r2SCAN+rVV10 predicts that the (210) surface plane of orthorhombic Ho3AlC3 (Pmma) has a surface energy per unit area of 1.32 J m⁻².